- CH3CH(CH2)CH3* → CH3C(CH2)CH3* + H* on the Al-terminated θ-CuAl2(001) surface: RPBE//rev-vdW-DF2 forward activation barrier from the adsorbed reactant 1.03 eV